DFT results

Task: estimate the HSE06 result for Cu<sub>3</sub>Pt<sub>4</sub>Sn(100) surface in #139 (slab thickness = 4.0 Å).
Answer: DOS within ~0.2 eV of E<sub>F</sub> 0.278 states/eV per atom

Task: estimate the r²SCAN result for GaNiV in #187.
Answer: DOS within ~0.2 eV of E<sub>F</sub> 0.984 states/eV per atom and average electron speed at the Fermi level 1.836 10⁵ m/s

Q: What does BEEF-vdW give for Ba<sub>2</sub>MgSr(110) surface in #99 (slab thickness = 9.0 Å)?
A: The DOS within ~0.2 eV of E<sub>F</sub> is 1.469 states/eV per atom.

Task: estimate the PBEsol result for a (100) film of InPd<sub>2</sub>Y<sub>2</sub> (around 8 angstroms thick, outermost palladium swapped out for platinum).
Answer: DOS within ~0.2 eV of E<sub>F</sub> 0.689 states/eV per atom

Task: estimate the LDA result for the (10-10) surface of YScSe2 in P-3m1 (9.9 Å film) (remark: doubtful).
Answer: DOS within ~0.2 eV of E<sub>F</sub> 0.738 states/eV per atom

Task: estimate the HSE06 result for Cr<sub>2</sub>Rh<sub>3</sub>Zn(110) surface in #123 (slab thickness = 6.3 Å).
Answer: DOS within ~0.2 eV of E<sub>F</sub> 0.314 states/eV per atom, spin polarisation near the Fermi level 44.35 % and highest spin magnetic moment among all atomic sites 3.571 μ_B

Task: estimate the PBEsol result for La3Pt3Ni in Imm2.
Answer: DOS within ~0.2 eV of E<sub>F</sub> 0.729 states/eV per atom, polycrystalline shear modulus in the Voigt-Reuss-Hill approximation 21.88 GPa, aggregate Young's modulus Y (VRH) 61.07 GPa, Poisson's ratio (Voigt–Reuss–Hill average) 0.396, longitudinal wave velocity of the polycrystalline aggregate 3.381 km s⁻¹ and v<sub>t</sub> (polycrystal) 1.405 km s⁻¹

Task: estimate the HSE06 result for the (10-10) surface of RuRh2Ga3 in P-3m1 (3.7 Å film).
Answer: DOS within ~0.2 eV of E<sub>F</sub> 0.407 states/eV per atom